Calculated properties

When Ta2CSe2 (space group C2/m) is calculated with r²SCAN+D3(BJ), the cell length a is 5.751 Å, the unit-cell parameter b is 3.320 Å, the c is 9.247 Å, the density ρ is 10.22 g/cm^3, the ⟨d_NN⟩ is 2.383 Å and the avg. distance from Ta to its 3 NNs is 2.234 Å. When Ti3TaSn2 (space group P-3m1) is calculated with r2SCAN, the cell length a is 4.687 Å, the c is 5.713 Å, the density ρ is 8.584 g/cm^3, the ⟨d_NN⟩ is 2.783 Å and the shortest interatomic distance is 2.746 Å. When BaCoTe2O8 (space group C2/m) is calculated with HSE06, the cell length a is 8.725 Å, the unit-cell parameter b is 5.847 Å, the c is 7.940 Å, the density ρ is 4.763 g/cm^3, the ⟨d_NN⟩ is 1.903 Å and the conventional unit cell angle β is 94.11 °. We ran r2SCAN on Ba3Ge2Si2 (space group Immm) and found that its cell length a is 4.193 Å, its unit-cell parameter b is 5.091 Å and its c is 19.28 Å. When Br_Se (site 1 of 3) in Pt2SSe3 (space group P3m1) (Br doping level: 16.7%) is calculated with r²SCAN+rVV10, the cell length a is 3.688 Å, the c is 10.60 Å, the avg. dopant–NN distance (3 neighbors) is 2.723 Å and the ΔV_atom/V_atom is 0.679 %. We ran PBEsol on a (110) thin film of NiAl5 (roughly 8 angstroms thick) and found that its cell length a is 3.959 Å, its unit-cell parameter b is 11.25 Å, its ⟨d_NN⟩ is 2.619 Å and its distance between the outermost atomic planes is 6.193 Å. When Pt_Pd (site 4 of 4) in Co7Pd4Ni3 (space group P3m1) (Pt doping level: 25%) is calculated with PBEsol, the cell length a is 2.582 Å, the c is 28.78 Å, the avg. dopant–NN distance (12 neighbors) is 2.660 Å and the ΔV_atom/V_atom is 0.690 %. We ran r2SCAN on SrNiAl2 (space group Cmcm) and found that its cell length a is 4.115 Å, its unit-cell parameter b is 11.34 Å and its c is 7.159 Å. We ran r2SCAN on K_Sr in BaSr2O (space group Fd-3m) (1 of 16 replaced) and found that its cell length a is 11.19 Å, its avg. dopant–NN distance (2 neighbors) is 2.744 Å and its ΔV_atom/V_atom is 1.325 %. When BaLaCuS2Se (space group Cmcm) is calculated with r2SCAN, the cell length a is 4.189 Å, the unit-cell parameter b is 13.77 Å and the c is 11.13 Å. When Mg substituting for Al (site 2 of 2) in SrAl2Te4 (space group P4/nbm) (1 in 8) is calculated with r2SCAN, the cell length a is 8.338 Å, the c is 6.853 Å, the avg. dopant–NN distance (4 neighbors) is 2.784 Å and the ΔV_atom/V_atom is 0.577 %. When Ge_Si (next to 3 Mo and 3 Ti) in Ti5MoC4Si2 (space group P3m1) (1 of 8 replaced) is calculated with r2SCAN, the cell length a is 3.072 Å, the c is 17.56 Å, the avg. dopant–NN distance (6 neighbors) is 2.664 Å and the ΔV_atom/V_atom is 0.319 %. When Ba6PtAs2 (space group C2/m) is calculated with PBEsol, the cell length a is 20.42 Å, the unit-cell parameter b is 4.621 Å, the c is 9.426 Å, the density ρ is 4.499 g/cm^3, the ⟨d_NN⟩ is 3.136 Å and the conventional unit cell angle β is 104.1 °. We ran r2SCAN on ZrCoNiZn (space group I-4m2) (remark: doubtful: the cells may differ in a second way, such as a distortion that only some of them made, so their differences needn't come from the stated change) and found that its cell length a is 4.306 Å and its c is 5.890 Å. When Zn_Cd in Cs3CdBr5 (space group I4/mcm) (1 of 4 replaced) is calculated with HSE06, the cell length a is 9.796 Å, the c is 15.92 Å, the avg. dopant–NN distance (4 neighbors) is 2.424 Å and the ΔV_atom/V_atom is -0.886 %. When Be substituting for B in Li2AlBS4 (space group I-4) (1 in 8) is calculated with r2SCAN, the cell length a is 5.490 Å, the c is 9.281 Å, the avg. dopant–NN distance (4 neighbors) is 2.101 Å and the ΔV_atom/V_atom is 0.694 %.